compound & space group & method & result \\
\hline
HfNa$_{2}$O$_{6}$Te & R$\bar{3}$ & DFT (r2SCAN) & avg. Bader vol. (Na) 8.1 Å³; avg. Bader vol. (Hf) 9.8 Å³; avg. Bader vol. (Te) 8.1 Å³; avg. Bader vol. (O) 14.1 Å³ \\
CaMg$_{14}$Sb & Amm2 & DFT (r2SCAN) & avg. Bader vol. (Ca) 15.5 Å³; avg. Bader vol. (Mg) 21.6 Å³; avg. Bader vol. (Sb) 50.2 Å³ \\
AgInY$_{2}$ & P4/mmm & DFT (r2SCAN) & avg. Bader vol. (Y) 17.7 Å³; avg. Bader vol. (Ag) 30.6 Å³; avg. Bader vol. (In) 35.0 Å³ \\
AlCaMg$_{14}$ & Amm2 & DFT (r2SCAN) & avg. Bader vol. (Ca) 15.5 Å³; avg. Bader vol. (Mg) 21.5 Å³; avg. Bader vol. (Al) 49.3 Å³ \\
As$_{2}$PSc$_{6}$Te$_{3}$ & C2/m & DFT (r2SCAN) & avg. Bader vol. (Sc) 11.7 Å³; avg. Bader vol. (As) 31.0 Å³; avg. Bader vol. (P) 29.3 Å³; avg. Bader vol. (Te) 36.6 Å³ \\
GdPt4In & F-43m & DFT (r2SCAN) & avg. Bader vol. (Gd) 15.9 Å³; avg. Bader vol. (Pt) 19.0 Å³; avg. Bader vol. (In) 17.9 Å³ \\
CuCoP2O7 & P1 & r²SCAN+U & avg. Bader vol. (Cu) 10.0 Å³; avg. Bader vol. (Co) 10.1 Å³; avg. Bader vol. (P) 2.7 Å³; avg. Bader vol. (O) 13.6 Å³ \\
Rh$_{3}$Y$_{5}$ & P$\bar{1}$ & DFT (r2SCAN) & avg. Bader vol. (Y) 18.6 Å³; avg. Bader vol. (Rh) 33.9 Å³ \\